Simulation summary

crystal	symmetry	theory	superconducting critical temperature T<sub>c</sub> (isotropic Migdal–Eliashberg, r2SCAN, with any spin–orbit coupling correction) [K]
orthorhombic Zn<sub>4</sub>Pd<sub>3</sub>	Immm	isotropic Eliashberg theory in r2SCAN	0.0
trigonal ZrY<sub>2</sub>N<sub>3</sub>	P-3m1	isotropic Eliashberg theory in r2SCAN	0.9
monoclinic Sc<sub>6</sub>SiS<sub>5</sub>	C2/m	isotropic Eliashberg theory in r2SCAN	0.3
rhombohedral YLi<sub>4</sub>P<sub>2</sub>	R-3m	isotropic Eliashberg theory in r2SCAN	0.0